DFT results

We ran PET-MAD-S 1.6 (machine-learned potential) on NaSbSeTe (space group R3m, #160) and found that its bulk modulus B is 32 GPa.

We ran PBE on RuRh (space group C2/m) and found that its average DOS within approximately ±0.2 eV of the Fermi level is 1.184 states/eV per atom, its ⟨v$_{F}$⟩ is 4.973 10⁵ m/s, its intraband plasma frequency ω$_{p}$ (isotropic average) is 8.378 eV and its direction-averaged ρλ is 4.197 10⁻¹⁶ Ω m².

We ran GW (G0W0 from PBE) on TiGeC$_{2}$ (space group P6$_{3}$mc, #186) ((0001)-plane biaxial strain: +1.6%, cell clamped out of plane) and found that its computed E$_{g}$ is 1.61 eV.

We ran r2SCAN+rVV10 on PbBr$_{2}$ (space group Pnma, #62) (under uniaxial strain of +2% in the [100] direction) and found that its computed E$_{g}$ is 2.86 eV.

We ran r2SCAN on GeSi$_{6}$ (space group R3m, #160) (shear strain of +4.5% between the [11-20] and [1-100] directions) and found that its computed E$_{g}$ is 0.30 eV.

We ran HSE06@PBE on cassiterite (SnO$_{2}$) (shear strain of +3.6% between the [001] and [100] directions) and found that its computed E$_{g}$ is 2.71 eV. In the lab, unstrained SnO2 (rutile, P42/mnm) shows a band gap of 3.7 eV.

We ran PBEsol on TiSiN$_{2}$O (space group Cc, #9) (remark: without LO-TO splitting) and found that its highest-frequency Γ mode without LO–TO splitting is 947 1/cm.

When Au$_{5}$Bi (space group R32, #155) is calculated with PBE, the average DOS within approximately ±0.2 eV of the Fermi level is 0.254 states/eV per atom.

When Zn$_{2}$SeTe (space group Pm, #6) (-0.75% equibiaxial strain in (001)) is calculated with r2SCAN, the electron band mass is 0.12 m_0.

We ran MACE-MPA-0 (machine-learned potential) on Au2In2SSe3 (space group C2) (remark: doubtful: it relaxed to a cell whose proportions differ from the given one's by over 8%) and found that its lowest optical phonon frequency at Γ (imaginary shown as negative) is 38.86 1/cm.

When Cu2InGaO4 (space group P-3m1) (+2.4% biaxial strain in the (0001) plane) is calculated with MACE-MPA-0 (machine-learned potential), the E(ε) − E(0) is 9.668 meV per atom and the half-trace of the in-plane stress tensor (compression negative) is 4.770 GPa.

We ran optB88-vdW on WReTe$_{4}$ (space group P-6m2, #187) and found that its average DOS within approximately ±0.2 eV of the Fermi level is 0.602 states/eV per atom.

We ran HSE06@PBE on cubic KBH$_{4}$ (space group F-43m, #216) (under uniaxial strain of +2% in the [110] direction, other dimensions fixed) and found that its computed E$_{g}$ is 7.45 eV.

We ran LDA on Pt4TeS3Se4 (space group P3m1) and found that its computed E$_{g}$ is 0.00 eV.

When In$_{2}$Ga$_{2}$PSb$_{3}$ (space group Amm2, #38) ((001)-plane biaxial strain: +2.4%, cell clamped out of plane) is calculated with PET-OMat-S (machine-learned potential), the E(ε) − E(0) is 10.31 meV per atom and the half-trace of the in-plane stress tensor (compression negative) is 2.091 GPa.

When Hf1 O6 Ru1 Sr2 (space group I4/m, No. 87) is calculated with LDA (remark: doubtful: it includes the strain energy of another functional's geometry), the formation enthalpy is -3.10 eV/atom.

When WMo$_{3}$S$_{8}$ (space group P-6m2, #187) ((0001)-plane biaxial strain: +2%, cell clamped out of plane) is calculated with PBE+D3(BJ), the lowest optical phonon frequency at Γ (imaginary shown as negative) is 20.39 1/cm, the mean electronic dielectric constant ε$_{∞}$ is 12.66 and the long-wavelength index of refraction (isotropic average) is 3.558.

When Hg3Zn3SeTe5 (space group P3m1) (+0.5% biaxial strain in the (0001) plane) is calculated with r2SCAN, the E(ε) − E(0) is 0.370 meV per atom and the half-trace of the in-plane stress tensor (compression negative) is 0.411 GPa.

We ran GFN1-xTB (tight binding) on GeSi$_{7}$C$_{8}$ (space group P3m1, #156) and found that its V/N is 11.4 Å^3/atom.

When rh-In$_{2}$O$_{3}$ is calculated with BLYP (remark: doubtful), the hole effective mass (harmonic mean over directions) is 1.712 m_0.

When Sn$_{4}$S$_{7}$Se (space group R3m, #160) (under uniaxial strain of +2% in the [0001] direction) is calculated with HSE06@PBE, the computed E$_{g}$ is 1.76 eV.

We ran MACE-MPA-0 (machine-learned potential) on GeSiCSn (space group P3m1) and found that its V/N is 18.7 Å^3/atom.

When B$_{5}$P$_{3}$As$_{2}$ (space group R3m, #160) (+2% equibiaxial strain in (0001)) is calculated with GFN1-xTB (tight binding), the hole effective mass (harmonic mean over directions) is 0.234 m_0, the E(ε) − E(0) is 12.13 meV per atom and the half-trace of the in-plane stress tensor (compression negative) is 7.497 GPa.

We ran PBEsol on Hf2Zr3N5 (space group R-3m) and found that its formation enthalpy is -1.98 eV/atom.